Calculated properties

Calculations on an N atom (in C2H6N; bonded to 2 C, and to Ti of the surface; one of 2 alike) of the adsorbed product of the step Hf(NMe2)3* → Hf(NMe2)2* + NMe2* (earlier: Hf(NMe2)4 dissociates at its bond to NMe2) on bare anatase-phase TiO2 (101) substrate (adsorbed at a surface density of 0.86 × 10¹⁴ per cm²) with HSE06 ΔSCF on r2SCAN+rVV10 geometries (remark: its lab check passed, but had no case like this; the product may have lower forms) yield a N 1s core ionization energy (relative to the vacuum level of the surface with no adsorbate, calibrated using one experimental peak) of 403.30 eV. Calculations on an N atom (in C4H11N2Zr; bonded to 2 C and Zr) of the adsorbed product of the step O-Zr(NMe2)3* → O-Zr(NMe2)(NMeCH2)* + HNMe2 (earlier: Zr(NMe2)4 binds at O-H and loses NMe2 as HNMe2) on hydroxylated monoclinic ZrO2(-111), with 4.5 bridging OH per nm² (coverage 0.75 per nm²) with HSE06 ΔSCF on r2SCAN+rVV10 geometries (remark: its lab check passed, but had no case like this; the product may have lower forms) yield a N 1s core ionization energy (relative to the vacuum level of the surface with no adsorbate, calibrated using one experimental peak) of 401.95 eV. With r2SCAN ΔSCF on r2SCAN+rVV10 geometries, we obtain for an N atom (in C9H17HfN2; bonded to 2 C and Hf, and to Al of the surface; one of 2 alike) of reacted HfCp(NMe2)3 (split into C9H17HfN2 (on Al and N) and C2H6N (on Al)) on bare AlN(10-10) (coverage 0.59 per nm²) (remark: its lab check passed, but had no case like this; other products may be lower) a N 1s core ionization energy (relative to the vacuum level of the surface with no adsorbate, calibrated using one experimental peak) of 403.74 eV, a binding energy offset of the nitrogen 1s photoemission peak from the substrate's own peak of 2.63 eV, an initial-state component of the N 1s binding energy shift with respect to the substrate line of 2.19 eV and a relaxation contribution to the N 1s chemical shift with respect to the substrate peak of 0.44 eV. With r2SCAN ΔSCF on r2SCAN+rVV10 geometries, we obtain for an N atom (bonded to 2 C and Hf, and to Ru of the surface; one of 2 alike) of intact adsorbed Hf(NEtMe)4 on O(2×2)/Ru(0001) surface with hcp-site O at 1/4 ML coverage (adsorbed at a surface density of 0.57 × 10¹⁴ per cm²) (remark: its lab check passed, but had no case like this) a N 1s core-level binding energy (CLBE, Fermi-level reference, aligned to one measured peak) of 397.92 eV. Calculations on an N atom (in C4H12NSi; bonded to 2 C and Si) of the adsorbed product of the step Ge-H* + SiH2(NEt2)2 → Ge-SiH2(NEt2)* + HNEt2 on hydrogen-passivated Ge(100)-2×1 surface with a single H on every dimer atom (adsorbed at a surface density of 0.78 × 10¹⁴ per cm²) with PBEsol ΔSCF on r2SCAN+rVV10 geometries (remark: its lab check passed, but had no case like this; the product may have lower forms) yield a N 1s core ionization energy (relative to the vacuum level of the surface with no adsorbate, calibrated using one experimental peak) of 402.96 eV. Calculations on an N atom (in H8NSi3; bonded to 3 Si) of the adsorbed product of the step N-H* + SiH3(NSi2H6) → N-SiH2(NSi2H6)* + H2 on β-Si3N4(0001) surface with 6.0 NH2 and 6.0 NH groups per nm² (adsorbed at a surface density of 0.67 × 10¹⁴ per cm²) with PBEsol ΔSCF on r2SCAN+rVV10 geometries (remark: its lab check passed, but had no case like this; the product may have lower forms) yield a N 1s core ionization energy (relative to the vacuum level of the surface with no adsorbate, calibrated using one experimental peak) of 402.35 eV and a binding energy offset of the nitrogen 1s photoemission peak from the substrate's own peak of 1.80 eV. Calculations on an N atom (in C4H12N2Sb; bonded to 2 C and Sb; one of 2 alike) of the adsorbed product of the step Si-H* + Sb(NMe2)3 → Si-Sb(NMe2)2* + HNMe2 on hydrogen-passivated Si(100)-2×1 surface with a single H on every dimer atom (adsorbed at a surface density of 0.85 × 10¹⁴ per cm²) with HSE06 ΔSCF on r2SCAN+rVV10 geometries (remark: its lab check passed, but had no case like this; the product may have lower forms; less sure, as electrons probably drifted into a level that the hole pulls down) yield a N 1s core ionization energy (relative to the vacuum level of the surface with no adsorbate, calibrated using one experimental peak) of 402.43 eV. With HSE06 ΔSCF on r2SCAN+rVV10 geometries, we obtain for an N atom (bonded to N and C, and to Hf of the surface) of intact adsorbed benzotriazole on fluorinated monoclinic HfO2(-111), with 18.3 F per nm² (coverage 0.76 per nm²) (remark: its lab check passed, but had no case like this; the surface is metastable, as it has a lower form; a bond of the surface opens) a N 1s core ionization energy (relative to the vacuum level of the surface with no adsorbate, calibrated using one experimental peak) of 407.32 eV. With r2SCAN ΔSCF on r2SCAN+rVV10 geometries, we obtain for an N atom (bonded to 2 C and Ta; one of 3 alike) of intact adsorbed Ta(NtBu)(NEt2)3 on a-Al2O3 functionalized with OH at 7.2 groups/nm² (adsorbed at a surface density of 0.45 × 10¹⁴ per cm²) (remark: its lab check passed, but had no case like this; one small patch, and a learned potential made the glass; the surface is metastable, as it has a lower form; at best metastable, as a reacted form is lower) a N 1s core ionization energy (relative to the vacuum level of the surface with no adsorbate, calibrated using one experimental peak) of 402.17 eV. Calculations on an N atom (in C4H13MoN2O; bonded to 2 C and Mo; one of 2 alike) of the adsorbed product of the step O-Mo(NMe2)3* + H2O → O-Mo(NMe2)2(OH)* + HNMe2 (earlier: Mo(NMe2)4 binds at O-H and loses NMe2 as HNMe2) on α-cristobalite SiO2(101) with 4.9 single silanols per nm² (coverage 0.61 per nm²) with HSE06 ΔSCF on r2SCAN+rVV10 geometries (remark: its lab check passed, but had no case like this; not fully relaxed in its magnetic state; the product may have lower forms) yield a N 1s core ionization energy (relative to the vacuum level of the surface with no adsorbate, calibrated using one experimental peak) of 403.89 eV. Calculations on a surface N atom (bonded to 5 Ti, and to C of the adsorbate; 0.3 Å below the adsorbate-free surface's top heavy atom) beside reacted CF (split into C (on N and Ti) and F (on Ti)) on bare TiN(100) (coverage 0.86 per nm²) with RPBE ΔSCF on r2SCAN+rVV10 geometries (remark: its lab check passed, but had no case like this; other products may be lower) yield a N 1s core-level binding energy (CLBE, Fermi-level reference, aligned to one measured peak) of 398.50 eV and a binding energy offset of the nitrogen 1s photoemission peak from the substrate's own peak of 1.28 eV. Calculations on a surface N atom (bonded to 5 Ta, and to Zr of the adsorbate; 0.6 Å below the adsorbate-free surface's top heavy atom) beside intact adsorbed ZrCl4 on bare, distorted (100) surface of cubic TaN (adsorbed at a surface density of 0.65 × 10¹⁴ per cm²) with r2SCAN ΔSCF on r2SCAN+rVV10 geometries (remark: its lab check passed, but had no case like this; the thin slab distorts; the surface is metastable, as it has a lower form; the slab is probably too thin, so it may be 0.4 eV off) yield a N 1s core-level binding energy (CLBE, Fermi-level reference, aligned to one measured peak) of 398.07 eV, a binding energy offset of the nitrogen 1s photoemission peak from the substrate's own peak of -0.35 eV, an initial-state component of the N 1s binding energy shift with respect to the substrate line of -0.39 eV and a relaxation contribution to the N 1s chemical shift with respect to the substrate peak of 0.04 eV.